Simulation summary

r²SCAN gives an orthorhombic Sc₂Mo₃O₁₂(100) slab an ionization potential of 8.46 eV. r²SCAN gives a Sr₃Ta₂O₈(110) slab (C2/c) an ionization potential of 4.70 eV. r²SCAN gives the (01-15) surface of SrLaTa2O3N3 (R32) an ionization potential of 5.18 eV. r²SCAN gives a Li₂GeS₃(100) slab (Cmc2₁) an ionization potential of 6.20 eV.